DFT results

## MgYNi2Si2 [#164], (10-10)-oriented surface, 7.0 Å film
r²SCAN results
average nearest-neighbor distance: 2.417 angstrom
z_max − z_min of the slab's atomic positions: 5.660 angstrom
smallest interatomic separation: 2.198 angstrom

## BaSiTe3 [#2], (010)-oriented surface, 7.7 Å film
HSE06 results
average nearest-neighbor distance: 2.678 angstrom
z_max − z_min of the slab's atomic positions: 6.836 angstrom
smallest interatomic separation: 2.418 angstrom

## CaRuNiSi2 [#119], (100)-oriented surface, 4.0 Å film
r²SCAN results
average nearest-neighbor distance: 2.401 angstrom
z_max − z_min of the slab's atomic positions: 2.313 angstrom
smallest interatomic separation: 2.231 angstrom

## Mn3Co2 [#15], (001)-oriented surface, 8.7 Å film
PBEsol results
remark: doubtful
average nearest-neighbor distance: 2.309 angstrom
z_max − z_min of the slab's atomic positions: 8.012 angstrom
smallest interatomic separation: 2.190 angstrom

## Co5NiAl6 [#10], (100)-oriented surface, 18.0 Å film
r²SCAN results
average nearest-neighbor distance: 2.424 angstrom
z_max − z_min of the slab's atomic positions: 16.38 angstrom
smallest interatomic separation: 2.358 angstrom

## CoNiCu6 [#156], (11-20)-oriented surface, 5.0 Å film
r²SCAN results
average nearest-neighbor distance: 2.403 angstrom
z_max − z_min of the slab's atomic positions: 3.631 angstrom
smallest interatomic separation: 2.330 angstrom

## Zr6CuAs2, (10-10) film, about 13 Å thick (on the ordered crystal's own axes), with Ti for the outermost Zr
PBEsol results
average nearest-neighbor distance: 2.686 angstrom
thickness t measured between outermost atomic centres: 10.63 angstrom
nearest-neighbour separation between a substitutional atom and the host film: 2.651 angstrom

## Mn4AlC2As [#187], (11-20)-oriented surface, 4.4 Å film
PBEsol results
average nearest-neighbor distance: 2.035 angstrom
z_max − z_min of the slab's atomic positions: 3.726 angstrom
smallest interatomic separation: 1.832 angstrom